Simulation summary

1. Nb2Ti2CN3 in P2/m: hybrid DFT (HSE06) calculated band gap Eg 0.00 eV
2. Pb3W2N6 in I4/mmm: hybrid DFT (HSE06) volume 15.5 Å³ per atom